[one-shot HSE06 on r2SCAN+rVV10 orbitals and geometries] free-standing HfO2 slab (parent phase: polar orthorhombic Pca21, orientation: (100), cation layers: 6), polar axis c, 1×2 cell, bare, doped with 1 La for Hf and 1 F for O per 51 Å² cell, dopants in the second cation layer (remark: not checked against measurements): La solution energy with hexagonal La2O3 and HF as sources and monoclinic HfO2 and H2O as sinks = -0.337 eV per La
[PBEsol on r2SCAN+rVV10 geometries] freestanding anatase (I41/amd) TiO2 (101) slab with 6 cation layers, 2×1 cell, bare, doped with 2 La for Ti and 1 O vacancy per 39 Å² cell, dopants in the second cation layer (remark: not checked against measurements): solution energy (taking up hexagonal La2O3 and giving off rutile TiO2) = 0.490 eV per La, doping-induced shift of the dopant-side vacuum level relative to the far-side vacuum level = -0.30 eV